{"compound": "aqueous [GeF(OH)(H2O)2]", "system": "seesaw, singlet", "method": "B3LYP-D4/C-PCM with no outer waters", "d(O–H) of the most positively charged hydrogen [Å]": 0.972, "zero-point energy correction [kJ mol⁻¹]": 161.6, "number of atoms directly bonded to the germanium atom": 4}
{"compound": "aqueous [Ru(NH3)2(H2O)4] complex with a net charge of +4", "system": "octahedrally coordinated, triplet spin state", "method": "B3LYP-D4/C-PCM with no outer waters", "d(O–H) of the most positively charged hydrogen [Å]": 0.978, "zero-point energy correction [kJ mol⁻¹]": 474.3, "number of atoms directly bonded to the ruthenium atom": 6}
{"compound": "aqueous [MoO(C4H4O6)(OH)(H2O)2]", "system": "distorted octahedral, doublet, ligand bound by 1 alcohol O and 1 carboxyl O, protonated at alcohol O and carboxyl O; ligand, in any protonation state: L-tartrate", "method": "B3LYP-D4/C-PCM with no outer waters", "d(O–H) of the most positively charged hydrogen [Å]": 0.973, "zero-point energy correction [kJ mol⁻¹]": 419.1, "number of atoms directly bonded to the molybdenum atom": 6}
{"compound": "neutral complex [Ru(C5H7O2)(OH)(H2O)3] in water", "system": "octahedral, singlet, ligand bound by 2 carbonyl O; ligand, in any protonation state: acetylacetonate", "method": "B3LYP-D4/C-PCM with no outer waters", "d(O–H) of the most positively charged hydrogen [Å]": 0.971, "zero-point energy correction [kJ mol⁻¹]": 522.7, "number of atoms directly bonded to the ruthenium atom": 6}